## CdZn3S2Se2 (space group Cmm2), +2.4% biaxial strain in the (100) plane
GGA-PBE results
electron effective mass: 0.11 m_e

## Li2PtCd (space group F-43m)
PET-OMAD-S (machine-learned potential) results
minimum optical phonon frequency ω$_{min}$ at the Γ point (imaginary modes negative): 130.6 cm-1

## Ga$_3$AlP$_3$Sb (space group Pmm2, #25), lattice fixed to that of Ga$_3$AlAs$_3$Sb
LDA results
theoretical smallest direct gap: 0.485 eV

## La2Ni8ZnGa (space group P-6m2)
GGA-PBEsol results
volumetric mass density: 8.508 g/cm^3
nearest-neighbor distance averaged over all atoms: 2.495 Å
unit-cell edge length a: 5.077 Å
unit cell dimension c: 7.716 Å
⟨d$_{NN}$⟩ (Zn site, 6-fold coordination): 2.448 Å

## magnesium tin nitride (space group P3m1, #156), (0001) plane strained biaxially by -2%
WC results
E$_{strain}$: 9.247 meV atom⁻¹
mean biaxial stress (tension positive): -5.282 GPa

## titanium(IV) carbide (space group P6$_3$mc, #186)
PBE0 results
theoretical smallest direct gap: 1.649 eV

## Na$_2$AuP (space group Cmcm, #63), +1% axial strain in the [001] direction
GGA-PBE results
minimum optical phonon frequency ω$_{min}$ at the Γ point (imaginary modes negative): 19.03 cm-1

## thorium monoarsenide (space group Pm$\bar{3}$m, #221)
PBEsol+SOC results
remark: without LO-TO splitting
maximum zone-center phonon frequency (no LO-TO splitting): 146 cm-1